First-principles data

freestanding (100)-oriented antipolar Pbca HfO2 thin film with a thickness of 8 cation layers, indexed with a = 10.0 Å, b = 5.2 Å, c = 5.0 Å, no adsorbates / r2SCAN on r2SCAN+rVV10 geometries (remark: not checked against measurements) / specific surface energy (mean of both faces) 2.11 J m-2 / ΔE vs. bulk monoclinic (P21/c) 477.1 meV per cation / parent-crystal ΔE vs. bulk monoclinic (P21/c) 44.1 meV per cation / absolute difference in E_vac between the top and bottom surfaces 0.00 eV
substrate-free Hf0.5Zr0.5O2 film 8 cation layers thick, cut parallel to the (010) plane of the monoclinic P21/c crystal, Hf and Zr ordered on alternating planes, unpassivated / r2SCAN+rVV10 (remark: not checked against measurements) / specific surface energy (mean of both faces) 1.71 J m-2 / ΔE vs. bulk monoclinic (P21/c) 354.1 meV per cation / absolute difference in E_vac between the top and bottom surfaces 0.03 eV
unsupported 6-cation-layer ZrO2 (100) slab cleaved from the centrosymmetric orthorhombic Pbcn phase, indexed using lattice parameters 5.0, 5.6 and 5.2 Å, applied biaxial strain of +1.5%, nothing adsorbed / one-shot HSE06 on r2SCAN+rVV10 orbitals and geometries (remark: not checked against measurements; the Pbcn crystal isn't quite a minimum) / specific surface energy (mean of both faces, relative to the equally strained crystal) 1.78 J m-2 / energy above the unstrained bulk P21/c phase 654.7 meV per cation